r²SCAN gives BiOsO4 [Pnna] a largest atomic moment of 1.13 μB, a magnetisation of 0.00 T and a lead of parallel spins over the best other order of -201 meV per magnetic atom.
r²SCAN predicts that LiCo2Ge [Fm-3m] has a formation energy of -0.07 eV per atom.
r²SCAN+U predicts that BaMo2O2(P2O7)2 [P21/c] has a shear modulus of 41 GPa and a Young's modulus of 102 GPa.
r²SCAN predicts that orthorhombic Mn4Si3 [I222, no. 23] has a largest atomic moment of 3.27 μB, a magnetisation of 1.40 T, a size of the spin polarisation at Fermi level of 37 % and a lead of parallel spins over the best other order of 9 meV per magnetic atom.